Calculated properties

[PBE0-D3(BJ)//ωB97X-D3(BJ)] the gas-phase dissociative electron attachment e⁻ + GaHI2 → GaHI + I⁻ (remark: not checked against measurements): thermochemical onset at 0 K = 0.06 eV
[HSE06 ΔSCF on r2SCAN geometries] monoclinic zirconia, barium-on-zirconium substitution, charge -2, atom: Zr with 7 O at 1.94 to 2.28 Å, 4.0 Å from the defect (remark: such values missed their lab check, which had only other elements; HSE06 may give another structure): Zr 3d binding energy shift with respect to the pristine bulk = -0.57 eV
[r2SCAN + spin-orbit coupling] La3Tl5 [Cmcm], r2SCAN structure, axes b < a < c: Fermi velocity averaged over the Fermi surface = 2.73 ×10⁵ m/s
[DFT (r2SCAN)] I4/mmm Pt2Si(112) with one adsorbed O atom per cell, 137 Å² surface cell (remark: not checked against measurements): k∥-conserving fraction of electron reflection = 0.74, fraction of electrons undergoing interband reflection = 0.38
[transition-state theory on optB88-vdW//r2SCAN+rVV10] clean (111) facet of Cu, reaction nPrCOOH → C4H7O2* + H* (by O-H scission; nPrCOOH = butanoic acid), 0.88 nm² cell, gas at 10 Pa (remark: r2SCAN+rVV10 missed its lab check on sticking probabilities): Arrhenius activation energy of the surface reaction starting from the adsorbed state at 250 °C = 0.57 eV, log k (base 10, k in s⁻¹) for the surface reaction from the adsorbed state at 250 °C = 7.3, log10 of the reverse rate constant in s⁻¹ at 250 °C = 4.5, log10 of the reactive sticking probability at 250 °C = -3.6
[r2SCAN-D4//ωB97X-D3(BJ)] the gas-phase ion-pair formation e⁻ + PHBr → PBr⁺ + H⁻ + e⁻ (remark: not checked against measurements): thermochemical onset at 0 K = 11.40 eV
[transition-state theory on r2SCAN+rVV10] amorphous Si40O70 cell representing SiOₓ at x = 1.75, reaction Si-O + NH3 → Si-NH2 + H-O of one molecule with one Si-O bond, at one 1.61 Å bond picked as typical, with the attacked Si bonded to 4 O, and the leaving O to 2 Si at an angle of 142° to the bond (remark: not checked against measurements; the glass is a bond-switching model; other bonds change too; includes the molecule's move from another atom, where it may react more easily; rough, as the saddle's unstable mode wasn't resolved; no tunnelling or back reaction): log₁₀(k_0/s⁻¹) at 25 °C, with the zero-point term absorbed into the prefactor k_0 = 14.2, log10 rate coefficient (s⁻¹, molecule already at the bond, 400 °C) = -3.0, log₁₀(k_0/s⁻¹) at 400 °C, with the zero-point term absorbed into the prefactor k_0 = 13.2, log10 rate coefficient (s⁻¹, molecule already at the bond, 900 °C) = 3.6, log₁₀(k_0/s⁻¹) at 900 °C, with the zero-point term absorbed into the prefactor k_0 = 12.9
[HISS] near-interface oxygen vacancy in a-Al2O3/a-SiO2, 4.5 Å into the amorphous SiO2 from interface 2, at a site bonded to 2 Si (remark: one site in one model; not converged with the cell's size; the same calculation in HSE06 missed its lab check): effective correlation energy U_eff at charge state +1 = -0.07 eV
[rev-vdW-DF2//r2SCAN+rVV10] amorphous SiO2 with 4.1 OH per nm², reaction O-H* + Mo(C6H6)2 → O-Mo(C6H6)(C6H6·H)* at a full inhibitor layer of acetic acid (bound by AcOH + OH* → C2H3O2* + H2O; 3.4 per nm²), less one molecule per cell,, 1.45 nm² cell (remark: not checked against measurements; a structure isn't fully relaxed; an unconfirmed saddle; one patch of a glass that a learned potential made; the slab has a lower form): apparent activation energy relative to the separated reactants = 1.20 eV, E_TS(inhibited) − E_TS(uninhibited), each at its best site = 1.18 eV
[DFT (r2SCAN)] amorphous InGaZnO4 quenched at 3 K/ps, Ga atom (bonded to 4 O; 2.33 Å from the defect) at interstitial H (charge -1; as a hydroxyl; nearest metals Zn at 2.3 Å, Ga at 2.3 Å, In at 2.5 Å, Ga at 2.8 Å and In at 2.8 Å) (remark: not checked against measurements; a learned potential made the glass; it may ionize in a larger cell; metals trap two of the electrons, and in HSE06 such forms are almost never as stable as charge +1; without the cell's charged background, about 0.2 eV higher per unit of positive charge; with the core hole its sign may differ): initial-state Ga 1s binding energy relative to the average for gallium in the defect-free film = -0.06 eV, initial-state contribution to the Ga 1s binding energy shift, referenced to the same atom with no defect present = -0.01 eV
[transition-state theory on r2SCAN+rVV10] clean (110) facet of W, MoCl5 adsorbed on a full inhibitor layer of 1-hexene (bound by BuCHCH2 → C6H11* + ½ H2; 3.4 per nm²), less one molecule per cell,, 1.48 nm² cell (remark: not checked against measurements; with estimated vibrations): Arrhenius E_a for molecular desorption at 400 °C = 2.64 eV, base-10 logarithm of the Arrhenius A factor for non-dissociative desorption in s⁻¹ at 400 °C = 18.7, log10[k_des,mol (s⁻¹)] at 250 °C = -6.8, log10[k_des,mol (s⁻¹)] at 400 °C = -1.1, log10[k_des,mol (s⁻¹)] at 550 °C = 2.5
[PBEsol (partly with r2SCAN force constants) + T-matrix and Boltzmann transport] diamond-cubic germanium, cadmium on a lattice site, charge -2, no free-carrier scattering, 1e20 defects/cm³, 300 K, relaxation-time approximation (remark: the same calculation in r2SCAN missed its lab check on dopants that give free carriers; the host's gap nearly or wholly closes in this functional; sensitive to a small gap between the defect's levels): upper cutoff frequency for 50% of the cumulative phonon thermal conductivity = 0.92 THz, phonon MFP Λ at κ_cum/κ_L = 50% = 850 nm